Within r²SCAN+rVV10, an N atom (in C8H26N4Sn; bonded to H, 2 C and Sn; donating an H bond to O) of reacted Sn(NMe2)4 (turned into C8H26N4Sn (with H2 from the slab, on O)) on α-quartz SiO2(0001) with 9.7 geminal silanols per nm² (coverage 0.70 per nm²) (remark: other products may be lower) is found to have a bond length N-H of 1.07 Å, a bond length N-C of 1.48 Å, a bond length N-Sn of 2.23 Å, a hydrogen-bond length from H to its acceptor (donated to O) of 1.57 Å and a height above the adsorbate-free surface's top heavy atom of 1.9 Å. Within r²SCAN+rVV10, a surface N atom (bonded to H and 2 Si; 0.3 Å below the adsorbate-free surface's top heavy atom) beside reacted CH4 (split into CH3 (on Si) and H (on N)) on clean (0001) surface of β-Si3N4 (surface coverage 0.67 nm⁻²) (remark: the surface is metastable, as it has a lower form; other products may be lower) is found to have a bond length N-H of 1.01 Å, a shortest bond length N-Si of 1.65 Å and a longest bond length N-Si of 1.78 Å. A surface N atom (bonded to 2 H, and to Si of the adsorbate; donating an H bond to Cl, donating an H bond to N; 1.4 Å above the adsorbate-free surface's top heavy atom) beside reacted SiH2Cl2 (split into ClH4NSi (with NH2 from the slab, with no bond to the surface) and Cl (on Si)) on silicon (100) surface (2×1) whose dimers each carry one hydrogen atom and one NH2 group, with all the groups on the same side of the row (surface coverage 0.85 nm⁻²) was studied in r²SCAN+rVV10 (remark: other products may be lower), where its bond length N-H equals 1.01 Å, its bond length N-Si (to the adsorbate) equals 1.69 Å, its hydrogen-bond length from H to its acceptor (donated to N) equals 2.39 Å and its hydrogen-bond length from H to its acceptor (donated to Cl) equals 2.57 Å.